| formula | symmetry | functional | remark | result |
|---|---|---|---|---|
| Ca2MnVO6 | P21/m | r²SCAN+U | - | energy above hull (E_hull) 65 meV/atom; D_calc 4.30 g cm⁻³ |
| yttrium iron iridium oxide YFeIrO₆ | No. 163 | r²SCAN+U | - | net magnetic moment μ 0.22 μ_B/atom |
| Zr2Ir2Sn | P4/mbm | r²SCAN | - | unscreened Drude plasma energy 3.12 eV; lowest unscreened intraband plasma energy over electric-field directions 2.83 eV; lowest plasmon frequency 15.37 eV; solar absorptance at zero transmittance 41 %; visible light transmittance of a 10 nm film 21 %; hyperbolic bandwidth 0.00 eV |
| chromium manganese cobalt silicide CrMn₄Co₁₀Si₅ | No. 166 | r²SCAN | - | resistivity–mean free path product along the worst axis 44.4 ×10⁻¹⁶ Ω m²; degree of spin polarization of the current 100 % |
| La2Sc3Pt4 | P21/c | r²SCAN | - | 5d-projected electron count per La site in the occupied bands 2.2; normalized first moment of the occupied La 5d projected density of states about EF -2.72 eV; 4f-projected electron count per La site in the occupied bands 0.2; normalized first moment of the occupied La 4f projected density of states about EF -2.44 eV; 3d-projected electron count per Sc site in the occupied bands 1.7; normalized first moment of the occupied Sc 3d projected density of states about EF -2.44 eV |
| intermetallic AgIn₄Ga | No. 140 | r²SCAN | - | EFG Vzz (Ag) -0.66 ×10²¹ V/m²; asymmetry parameter η of the Ag EFG tensor 0.00; EFG Vzz (In) -0.90 ×10²¹ V/m²; asymmetry parameter η of the In EFG tensor 0.68; magnitude of CQ(In) 16.7 MHz; maximum indium nuclear quadrupole resonance (NQR) frequency 2.68 MHz |
| strontium rhodium silicide Sr₃Rh₃Si₂ | No. 62 | r²SCAN | - | heat of formation -0.68 eV per atom |
| LaY2Ni | Pnma | r²SCAN | metallic, and in good metals electrons carry most of the heat | bulk-to-shear modulus ratio 2.15; compressional wave velocity 3.68 km/s; transverse elastic wave velocity vt 1.97 km/s; average sound velocity 2.20 km/s; ΘD 216 K; minimal lattice thermal conductivity (k_min) 0.46 W m-1 K-1 |
| intermetallic Ti₂PdSn | No. 139 | r²SCAN | - | CIELAB lightness L* 75; a* 0.00; colour coordinate b* 2; CIELAB chroma C* 2 |
| Li₂YPO | No. 123 | r²SCAN | - | me* (DOS) 0.27 m0; 300 K effective density of conduction-band states NC 3.6e+18 cm^-3; energy of the next conduction band above the lowest one 2.71 eV; hole eff. mass 0.19 m0; mdh* 1.4 m0; effective density of states in the valence band at room temperature 4.3e+19 cm^-3 |
| KYF₄ (potassium yttrium tetrafluoride) | No. 144 | r²SCAN | - | bulk modulus 55.0 GPa |
| La₄BiSeS₂ | No. 10 | r²SCAN+rVV10 | - | DOS at EF 0.45 per eV per atom |
| Nb₂O₅ (niobia) | No. 19 | r²SCAN | - | hole mass along the a-axis 2.1 m0; hole mass along the b-axis 7.9 m0; hole effective mass along [001] 9.5 m0 |
| barium tantalum molybdenum oxide Ba₂TaMoO₆ | No. 225 | HSE | - | max abs(m) in Mo atomic spheres 1.64 Bohr magnetons |
| LiUAsO | No. 129 | HSE | - | calculated spin-resolved band gap (one channel) 1.12 eV |
| CeZnSbN | No. 129 | HSE | - | calculated min. direct gap 0.35 eV; calculated E_gap with SO coupling 0.17 eV; calculated smallest same-k valence-to-conduction gap with SOC 0.17 eV |
| intermetallic Ta₁₄WSn | No. 65 | r²SCAN | - | CIELAB lightness L* 76; a* 2; colour coordinate b* 4; CIELAB chroma C* 5 |
| Bi₂InO₄F | No. 12 | r²SCAN | - | hole effective mass at 16° from the c* axis 1.1 m0; hole mass along the b-axis 1.5 m0; effective hole mass along a direction 16° from the a axis 6.5 m0 |
| TlVO(SO₄)₂ | No. 19 | r²SCAN | - | avg. Bader charge (Tl) 0.91 e; avg. Bader charge (V) 2.35 e; avg. Bader charge (S) 4.07 e; avg. Bader charge (O) -1.27 e |
| Am2O2Br | C2/m | r²SCAN | - | G-modulus 22.1 GPa; elastic modulus (E) 58.7 GPa; Poisson's ratio (μ) 0.33; D_calc 9.46 g cm⁻³; bulk modulus 56.3 GPa; elastic anisotropy (universal index) 0.65 |
| K2CoSnO4 | I-4 | r²SCAN+U | - | minimum Sn–O interatomic distance 1.97 Å; minimum Co–O interatomic distance 1.98 Å; minimum K–O interatomic distance 2.65 Å |
| terbium nickel carbide Tb₄Ni₁₃C₄ | No. 65 | r²SCAN | - | DOS at EF 0.47 per eV per atom |
| 2H-niobium disulphide | - | r²SCAN+rVV10 | - | CIELAB lightness L* 63; a* 11; colour coordinate b* 22; CIELAB chroma C* 24 |
| Ca2Cu3AgGe4 | P-4m2 | r²SCAN | - | bulk modulus B 83 GPa |
| Zr4IrAg | P4/mmm | r²SCAN | - | C11 175 GPa; C12 116 GPa; C13 103 GPa; C33 158 GPa; C44 69.6 GPa; C66 47.8 GPa |
| intermetallic Y₄AuZn₂Al | No. 166 | r²SCAN | - | C_abs/V of a small sphere in water (400–700 nm) 16 μm²/μm³; C_abs/V of a small sphere in water (700–1350 nm) 6.7 μm²/μm³ |
| cesium copper scandium iodide Cs₂CuScI₆ | No. 225 | r²SCAN+rVV10 | - | atomic volume 37.9 Å³/atom |
| rubidium holmium bismuth sulfide Rb₃Ho₂BiS₆ | No. 12 | r²SCAN+rVV10 | 4f levels left out | calculated band gap 2.99 eV |
| RbKCa2As2 | P4mm | r²SCAN+rVV10 | - | VB1–VB2 splitting 0.08 eV |
| yttrium copper silicide YCu₂Si₂ | No. 139 | r²SCAN | - | EFG Vzz (Si) 1.14 ×10²¹ V/m²; asymmetry parameter η of the Si EFG tensor 0.00 |
| intermetallic Mg₃RhIn | No. 12 | r²SCAN | - | heat of formation -0.29 eV per atom |
| strontium palladium phosphide Sr₂Pd₃P₃ | No. 71 | r²SCAN | - | CIELAB lightness L* 67; a* 4; colour coordinate b* 0.00; CIELAB chroma C* 4 |